{"formula": "hexagonal GeO2", "case": "arsenic in an interstitial position (As_i)", "xc": "DD-RSH-CAM", "remark": "a lower state may be missing; the host's gap may be too wide; this method missed its lab check", "transition level above valence band (+3/+1) [eV]": 4.49, "transition level below conduction band (+3/+1) [eV]": 4.18, "transition level above valence band (+1/-1) [eV]": 5.99, "transition level below conduction band (+1/-1) [eV]": 2.67}
{"formula": "Sn substituting for Mo adjacent to V_S in free-standing monolayer 2H-MoS2", "xc": "r²SCAN+rVV10", "remark": "such values missed their lab check", "transition level above valence band (+1/0) [eV]": 0.09, "transition level below conduction band (+1/0) [eV]": 1.68, "transition level relative to the vacuum level (+1/0) [eV]": -6.07, "transition level above valence band (0/-1) [eV]": 0.97, "transition level below conduction band (0/-1) [eV]": 0.80, "transition level relative to the vacuum level (0/-1) [eV]": -5.19}
{"formula": "alpha-Al2O3", "sg": "R-3c", "case": "bromine substitutional on oxygen (Br_O), spin-polarized, total moment 1 μB at charge state +2 and 0 μB at charge state +1, not the lowest-energy structure but a metastable one at charge state +2", "xc": "DD-r²SCAN", "remark": "one charge is never the lowest (negative U)", "transition level above valence band (+2/+1) [eV]": 1.30, "transition level below conduction band (+2/+1) [eV]": 8.85}
{"formula": "wurtzite AlN", "sg": "P63mc", "case": "Ge on Al's site next to O on N's site, in its lowest form at each charge", "xc": "DD-r²SCAN", "remark": "not checked against measurements", "transition level above valence band (0/-2) [eV]": 5.96, "pressure coefficient of the transition level's height above the valence band (0/-2) [meV/GPa]": 25, "pressure coefficient of the transition level's depth below the conduction band (0/-2) [meV/GPa]": 19}
{"formula": "substitutional defect I_Se in an unsupported 2H-MoSe2 sheet one monolayer thick", "xc": "r²SCAN+rVV10+SOC", "remark": "such values missed their lab check", "transition level above valence band (+1/0) [eV]": 0.88, "transition level below conduction band (+1/0) [eV]": 0.58, "transition level relative to the vacuum level (+1/0) [eV]": -4.60, "transition level above valence band (0/-1) [eV]": 1.59, "transition level below conduction band (0/-1) [eV]": -0.13, "transition level relative to the vacuum level (0/-1) [eV]": -3.89}
{"formula": "monoclinic Ga2O3", "case": "arsenic substitutional on oxygen (As_O), O site surrounded by 3 Ga atoms averaging 1.91 Å away, m_tot(q = +2) = 1 μB, m_tot(q = +1) = 0 μB, q = +1 not in its ground-state configuration", "xc": "r2SCAN", "remark": "one charge is never the lowest (negative U); this method missed its lab check", "transition level above valence band (+2/+1) [eV]": 1.40, "transition level below conduction band (+2/+1) [eV]": 1.62}
{"formula": "polar orthorhombic ZrO2", "case": "iridium substitutional on zirconium (Ir_Zr)", "xc": "DD-RSH-CAM", "remark": "spin-orbit coupling matters here, and is left out; less sure for a partly filled d or f shell", "transition level above valence band (+2/+1) [eV]": 1.67, "transition level below conduction band (+2/+1) [eV]": 4.79, "transition level above valence band (+1/0) [eV]": 2.36, "transition level below conduction band (+1/0) [eV]": 4.11, "transition level above valence band (0/-1) [eV]": 3.15, "transition level below conduction band (0/-1) [eV]": 3.32}
{"formula": "monoclinic As2Se3", "sg": "P21/c", "case": "zinc in an interstitial position (Zn_i)", "xc": "DD-RSH-CAM", "remark": "a lower state may be missing; this method missed its lab check", "transition level above valence band (+2/0) [eV]": 1.37, "transition level below conduction band (+2/0) [eV]": 0.82}
{"formula": "interstitial oxygen in amorphous indium zinc oxide (In:Zn = 5:1)", "case": "O_a–O_b peroxo species when q = 0, r(O_a–In) = 2.11, 2.27 Å, r(O_b–Zn) = 2.15 Å, r(O_b–In) = 2.23, 2.23 Å", "xc": "HSE06", "remark": "a learned potential made the glass; not checked against measurements, and a related check on crystals missed; one site in one model", "transition level above valence band (0/-2) [eV]": 1.62}
{"formula": "an adatom of Hf on free-standing monolayer 1T-SnS2", "xc": "r²SCAN+rVV10", "remark": "such values missed their lab check", "transition level above valence band (+2/+1) [eV]": 0.83, "transition level below conduction band (+2/+1) [eV]": 1.12, "transition level relative to the vacuum level (+2/+1) [eV]": -6.29}
{"formula": "β-Si3N4", "sg": "P63/m", "case": "germanium substitutional on nitrogen (Ge_N), N site surrounded by 3 Si atoms averaging 1.73 Å away, m_tot(q = 0) = 1 μB, m_tot(q = -1) = 0 μB, q = -1 not in its ground-state configuration", "xc": "HSE06", "remark": "one charge is never the lowest (negative U)", "transition level above valence band (0/-1) [eV]": 4.17, "transition level below conduction band (0/-1) [eV]": 1.60}
{"formula": "H-adatom-decorated Mn_W in isolated 1L 2H-WS2", "xc": "r²SCAN+rVV10+SOC", "remark": "such values missed their lab check", "transition level above valence band (-1/-2) [eV]": 2.54, "transition level below conduction band (-1/-2) [eV]": -0.83, "transition level relative to the vacuum level (-1/-2) [eV]": -3.18}